DFT results

According to vdW-DF-cx, a two-dimensional structure of Cu1 O2 Sn1 (P4mm, No. 99) (1 ML) (remark: doubtful) has a cleavage energy of 0.52 J/m^2.
At the PBE+D3(BJ) level, a sheet of GeP (C2/m) (2 layers) shows a cleavage energy of 0.53 J/m^2.